## C4 La1 Sr1 (I41/amd)
r2SCAN, for the best-conducting or the mean polarisation results
photon energy for an interband contribution of 1 to the imaginary permittivity (light polarized along the best-conducting direction or polarization-averaged): 0.49 eV
lowest plasmon energy (best-conducting or mean polarization): 1.92 eV

## Ca1 N2 Ta1 (R-3m)
r2SCAN, for the best-conducting or the mean polarisation results
photon energy for an interband contribution of 1 to the imaginary permittivity (light polarized along the best-conducting direction or polarization-averaged): 0.62 eV
lowest plasmon energy (best-conducting or mean polarization): 1.94 eV